Simulation summary

At the PET-OMat-S (machine-learned potential) level, TiMo8 (I4/mmm) shows a formation enthalpy of -0.1 eV/atom.